Calculated properties

[r2SCAN+D3(BJ)] AlIn3Se8 (Cm): hole mass (harmonic mean over directions) = 0.598 m_e, highest zone-centre vibration of the computed cell = 315.5 cm⁻¹